Calculated properties

[DFT (LDA)] (0001)-oriented 4H-silver surface, 7.0 Å film (remark: doubtful: it includes the strain energy of another functional's geometry): E_surf = 1.18 J/m²; vs experimental value: Ag (Fm-3m): mean surface energy 1.1 J/m²
[DFT (LDA)] Sn3PtSe8 in P-3m1, neutral Se vacancy (site 4 of 4), 36-atom cell, from the pure elements (remark: doubtful: it includes the strain energy of another functional's geometry): formation enthalpy = 1.23 eV
[HSE06@PBE] SnGe2Te3 in Cm: computed minimum direct band gap = 0.571 eV
[DFT-PBE] (11-20)-oriented CaEu surface in P-6m2, 7.8 Å film (remark: doubtful): DOS within ~0.2 eV of E_F = 1.467 states/eV per atom, spin polarization ratio near the Fermi energy = 33.21 %
[HSEsol] ordered PbSnI3.5Br0.5, 2D form (remark: doubtful): EA = 3.99 eV
[DFT-HSE06] (10-10)-oriented wurtzite cadmium telluride surface in P63mc, 12.1 Å film: EA = 3.83 eV; vs experimental value: CdTe (zinc blende, F-43m): electron affinity 4.28 eV (300 K)
[DFT-PBEsol] Hf2CoAuSn2 in R3m, Pt substituting for Co, 1 in 4: computed occupied-unoccupied gap = 0.000 eV
[DFT-PBEsol] hcp gold, indium substitutional, 1 in 36: a = 2.888 Å, length of lattice vector c = 4.809 Å, mean dopant-site bond length (CN = 12) = 2.910 Å, relative variation of the volume per atom = 0.294 %
[DFT-PBE] TaWO4, (100) film, about 10 Å thick ({110} on the underlying tetragonal axes), with S for the outermost O: DOS within ~0.2 eV of E_F = 0.448 states/eV per atom
[DFT (LDA)] magnesium tin nitride in P-6m2 (remark: doubtful): DOS within ~0.2 eV of E_F = 0.057 states/eV per atom
[DFT (LDA)] Ti2CN in Pmmn: DOS within ~0.4 eV of E_F = 0.294 states/eV per atom
[r2SCAN+D3(BJ)] SnSTe in P3m1: DOS within ~0.2 eV of E_F = 0.251 states/eV per atom
[DFT-PBE] Ta2NbWO8 in P-1: formation energy per atom = -2.43 eV/atom
[HSE06@PBE] SnPtS2Se2 in P2/m, 2D form, 2 layers: EA = 4.55 eV
[MACE-MPA-0 (machine-learned potential)] Sn3SiGe2O12 in P2: cell volume per atom = 16.4 A^3/atom
[PET-OMat-S (machine-learned potential)] InGa2Al3P6 in Cm: formation energy per atom = -0.48 eV/atom